Pt on Si's site with added H near the interface of SiO2 on Si(001), 3.6 Å into the Si from interface 1 / HSE (remark: one site in one model; shallow levels aren't counted) / stable charge state at the Si VBM: 1 e / thermodynamically stable charge state for E_F at the Si CBM: -1 e
a Si vacancy near the interface of HfO2 on Si(001), 4.6 Å into the Si from interface 2, the lower (001) face of Si against HfO2, at a site bonded to 4 Si / TASK (remark: one site in one model; shallow levels aren't counted; a nearby site is lower; a lower state of another sort isn't counted; the defect moves or rebonds away from this site) / stable charge state at the Si VBM: 0.00 e / thermodynamically stable charge state for E_F at the Si CBM: -2 e